Task: estimate the PBEsol result for the band of the Si-O stretch of OH bonded to Si (mixed with the bend of OH bonded to Si; motion of the slab's own bonds; 4 modes per cell) at the reacting site before the step O-H* + GaMe3 → O-GaMe2* + CH4 on α-cristobalite SiO2(101) with 4.9 single silanols per nm² (1.6 nm² cell) (remark: not checked against measurements).
Answer: infrared intensity I⊥ (per cell, field perpendicular to the surface plane) 300 km/mol

Q: What does rev-vdW-DF2 give for the band of the antisymmetric deformation of CH3 bonded to Si (mixed with the antisymmetric deformation of CH3 bonded to N; 4 modes per cell) at the reacting site after the step O-H* + SiMe2(NMe2)2 → O-SiMe2(NMe2)* + HNMe2 on OH-terminated α-Al2O3(0001) with 15.3 bridging OH nm⁻² (1.4 nm² supercell) (remark: not checked against measurements; the product may have lower forms)?
A: The infrared intensity I⊥ (per cell, field perpendicular to the surface plane) is 0.1 km/mol.

Q: What does r²SCAN+rVV10 give for the band of the antisymmetric deformation of SnH3 bonded to Ge (2 modes per cell) at the reacting site after the step SnH4(g) → SnH3* + H* (at the two atoms of one dimer (bare Ge and bare Ge)) on otherwise H-covered Si(001)-2×1 (2.4 nm² cell) (remark: not checked against measurements; this method's intensities are noisy on Si and Ge, and weak ones by twofold or more; the product may have lower forms)?
A: The infrared intensity I⊥ (per cell, field perpendicular to the surface plane) is 6.7 km/mol.

Task: estimate the rev-vdW-DF2 result for the band of the Si-Cl stretch of Cl bonded to Si (mixed with the torsion of NH2 bonded to Si; skeletal bend at Si bonded to two C, Cl and N; one mode per cell) at the reacting site after the step N-H* + SiMe3Cl → N-SiMe2Cl* + CH4 on β-Si3N4(0001) with 6.0 NH2 and 6.0 NH per nm² (1.5 nm² cell) (remark: not checked against measurements; the product may have lower forms; less sure, as it couples to atoms that were held).
Answer: infrared intensity I⊥ (per cell, field perpendicular to the surface plane) 0.4 km/mol

Q: What does rev-vdW-DF2 give for the band of the antisymmetric C-H stretch of CH3 bonded to N (the 2nd highest in wavenumber of 3 such; one mode per cell) at the reacting site after the step O-H* + Hf(NEtMe)4 → O-Hf(NEtMe)3* + HNEtMe on Ge(100)-(2×1), with one OH and one H on each dimer, and every OH on the same side of the row (1.3 nm² cell) (remark: not checked against measurements; the product may have lower forms)?
A: The infrared intensity I⊥ (per cell, field perpendicular to the surface plane) is 0.1 km/mol.

Task: estimate the rev-vdW-DF2 result for the band of the bend of OH bonded to two Hf (mixed with the skeletal bend at OH bonded to two Hf; antisymmetric Hf-O stretch of OH bonded to two Hf; the 5th highest in wavenumber of 5 such; one mode per cell) at the reacting site after the step O-H* + HfCl4 → O-HfCl3* + HCl on hydroxylated monoclinic HfO2(001), with 7.6 bridging OH per nm² (1.1 nm² cell) (remark: not checked against measurements; the product may have lower forms; less sure, as it couples to atoms that were held).
Answer: infrared intensity I⊥ (per cell, field perpendicular to the surface plane) 2.3 km/mol

Q: What does PBEsol give for the band of the Si-H stretch of SiH bonded to two Ge and Si (mixed with the Si-H stretch of SiH bonded to Ge and two Si; 2 modes per cell) on Si0.5Ge0.5(100)-(2×1), with one H on each dimer atom (1.2 nm² cell) (remark: not checked against measurements; one random arrangement of the alloy; rough, from few k-points)?
A: The in-plane IR intensity per cell (x + y) is 41 km/mol.

Q: What does PBEsol give for the band of the symmetric N-H stretch of weakly hydrogen-bonded NH2 bonded to Al and Mo (one mode per cell) at the reacting site after the step N-H* + MoO2Cl2 → N-MoO2Cl* + HCl on AlN(10-10), with one NH2 on each top Al and one H on each top N (0.9 nm² cell) (remark: not checked against measurements; the product may have lower forms; rough, from few k-points)?
A: The in-plane IR intensity per cell (x + y) is 250 km/mol.